Ca3Ge8La in No. 115 by PBE+D3 (remark: doubtful: it includes the strain energy of another functional's geometry) -> E_form -0.5 eV/atom
Cs2LiGaCl6 in P4/mmm by GGA-PBEsol -> E_form -1.6 eV/atom
RuNiSi4 in P4/mmm by r²SCAN -> E_form -0.3 eV/atom
InMg2O6V in No. 9 by GGA-PBEsol (remark: doubtful: it includes the strain energy of another functional's geometry) -> E_form -2.2 eV/atom
EuNdRh2Zn2 in No. 62 by PBE+U -> E_form -0.5 eV/atom
AsBr2KSn2 in No. 187 by PET-MAD-S 1.6 (machine-learned potential) -> E_form -0.9 eV/atom
Co2NiSe4 in No. 227 by GGA-PBE (remark: doubtful: it includes the strain energy of another functional's geometry) -> E_form -0.3 eV/atom
C2InNb in No. 186 by SCAN (remark: doubtful: it includes the strain energy of another functional's geometry) -> E_form 0.4 eV/atom
BaHfN2 in R3m by GGA-PBE (remark: doubtful: it includes the strain energy of another functional's geometry) -> E_form -1.0 eV/atom
Cl2MgP2Ti2 in No. 8 by GGA-PBE -> E_form -1.0 eV/atom
AuNiSn2 in No. 187 by LDA (remark: doubtful: it includes the strain energy of another functional's geometry) -> E_form -0.2 eV/atom
Al2LuO6Y in No. 164 by GGA-PBE -> E_form -3.3 eV/atom
HfMo2TiW2 in No. 44 by LAK (remark: doubtful: it includes the strain energy of another functional's geometry) -> E_form 0.0 eV/atom
Cl6Cs2LiSc in No. 166 by GGA-PBE -> E_form -2.2 eV/atom
HfWVC2 in R3m by SCAN (remark: doubtful: it includes the strain energy of another functional's geometry) -> E_form -0.5 eV/atom
AlGa3Sb4 in No. 8 by PET-OMAD-S (machine-learned potential) -> E_form -0.1 eV/atom